[PET-MAD-S 1.6 (machine-learned potential)] Si2GeSn (I2_12_12_1, no. 24), neutral Sn-on-Si antisite (SnSi) (next to 2 Ge and 2 Si), 32-atom cell, from the pure elements: formation enthalpy = 0.1 eV
[PBEsol] LaCoAl (P2_1/c, no. 14): electronic density of states near the Fermi level (within about 0.4 eV) = 0.691 states/eV per atom